First-principles data

At the r2SCAN+rVV10 level, the band of the bend of OH bonded to two Hf (the higher in wavenumber of 2 such; one mode per cell) at the reacting site before the step O-H* + AlEt3 → O-AlEt2* + C2H6 on HfO2(-111) (monoclinic, hydroxylated, terminal OH 2.3/nm², bridging OH 2.3/nm²) (lateral cell size 1.3 nm²) (remark: not checked against measurements) shows an infrared intensity per cell for polarization perpendicular to the surface of 0.4 km/mol.
At the DFT (PBEsol) level, the band of the Si-Cl stretch of Cl bonded to Si (mixed with the motion of the slab's own bonds; one mode per cell) at the reacting site after the step BCl3(g) → BCl2* + Cl* (at two bonded surface atoms (bare Si and bare Si)) on Si(110) covered with hydrogen except at the reacting site (lateral cell size 1.3 nm²) (remark: not checked against measurements; the product may have lower forms; rough, from few k-points) shows an infrared intensity per cell, sum of the two in-plane polarizations of 35 km/mol.
According to rev-vdW-DF2, the band of the bend of CH bonded to two C and Ru (mixed with the C-C stretch of CH bonded to two C and Ru; the 4th highest in wavenumber of 8 such; 2 modes per cell) at the reacting site after the step Ru(chd)(CO)3 → Ru(chd)(CO)2* + CO (chd = 1,3-cyclohexadiene) on hydroxylated (101) face of α-cristobalite SiO2 with 4.9 OH nm⁻² present as single silanols (lateral cell size 1.6 nm²) (remark: not checked against measurements; the product may have lower forms) has an infrared intensity per cell for polarization perpendicular to the surface of 0.5 km/mol.
At the DFT (PBEsol) level, the band of the rock of CH3 bonded to C (mixed with the rock of CH2 bonded to C and N; the higher in wavenumber of 2 such; one mode per cell) at the reacting site before the step O-H* + O-SiH2(NEt2)* → (O)2SiH2* + HNEt2 (earlier: SiH2(NEt2)2 binds at O-H and loses NEt2 as HNEt2) on a-InGaZnO4 terminated by OH at an areal density of 6.9 nm⁻² (lateral cell size 1.2 nm²) (remark: not checked against measurements; one small patch, and a learned potential made the glass; rough, from few k-points) shows an infrared intensity per cell, sum of the two in-plane polarizations of 5.2 km/mol.
At the DFT (PBEsol) level, the band of the skeletal bend at C bonded to three C and Ru (the lower in wavenumber of 2 such; one mode per cell) at the reacting site after the step Ru(dmbd)(CO)3 → Ru(dmbd)(CO)2* + CO (dmbd = 2,3-dimethylbutadiene) on hydroxylated (0001) surface of α-Al2O3 at a bridging OH coverage of 15.3 nm⁻² (lateral cell size 1.4 nm²) (remark: not checked against measurements; the product may have lower forms) shows an infrared intensity per cell for polarization perpendicular to the surface of 1.6 km/mol.
At the r2SCAN+rVV10 level, the band of the bend of SH bonded to Ge (one mode per cell) at the reacting site after the step H2S(g) → SH* + H* (at two bonded surface atoms (bare Ge and bare Ge)) on Ge(110) covered with hydrogen except at the reacting site (lateral cell size 1.4 nm²) (remark: not checked against measurements; the product may have lower forms) shows an infrared intensity per cell for polarization perpendicular to the surface of 0.3 km/mol.
According to r2SCAN+rVV10, the band of the twist of NH2 bonded to Hf and Si (mixed with the wag of NH2 bonded to Hf and Si; the higher in wavenumber of 2 such; one mode per cell) at the reacting site after the step N-HfCl2(NH2)* + NH3 → N-HfCl(NH2)2* + HCl (earlier: HfCl4 binds at N-H and loses Cl as HCl, then NH3 replaces the grafted group's Cl with NH2, releasing HCl) on β-Si3N4(0001) with 6.0 NH2 and 6.0 NH per nm² (1.5 nm² cell) (remark: not checked against measurements; the product may have lower forms) has an infrared intensity per cell for polarization perpendicular to the surface of 12 km/mol.
At the rev-vdW-DF2 level, the band of the symmetric N-H stretch of weakly hydrogen-bonded NH2 bonded to two Mo (one mode per cell) at the reacting site after the step NH3 → NH2* + H* (NH3 dissociates at a bond to H) on Mo(110), with half a layer of O in threefold hollows (2×1) (1.1 nm² cell) (remark: not checked against measurements; the product may have lower forms) shows an infrared intensity per cell for polarization perpendicular to the surface of 5.7 km/mol.
At the r2SCAN+rVV10 level, the band of the rock of CH3 bonded to Ga (the 2nd highest in wavenumber of 3 such; 2 modes per cell) at the reacting site after the step GaMe3 → GaMe2* + Me* on bare Ir(111) surface (lateral cell size 1.0 nm²) (remark: not checked against measurements; the product may have lower forms) shows an infrared intensity per cell for polarization perpendicular to the surface of 0.1 km/mol.